Calculated properties

Ir1 O6 Sr2 Zr1 (No. 12)
functional: r²SCAN+D3(BJ)
calculated band gap: 0.0 eV

Cd<sub>2</sub>ZnSSe<sub>2</sub> (Cmc2<sub>1</sub>), uniaxially strained by +2.4% along [100]
functional: HSE
calculated band gap: 2.0 eV